Computed values

restructured a-Si3N4 with NH2 and NH groups after adsorption of 5.2 HF molecules per nm² (1.16 nm^2 surface supercell) was studied in r2SCAN+rVV10 (remark: a rebuilt layer, which a real surface needn't reach; from a provisional projection; one patch of a glass that a learned potential made), where its mean ICOHP of the intact back bonds to N before the modification (lifted surface Si bonded to 1 F of the added atoms) equals -7.85 eV and its mean ICOHP of the intact back bonds to N after the modification (lifted surface Si bonded to 1 F of the added atoms) equals -8.52 eV.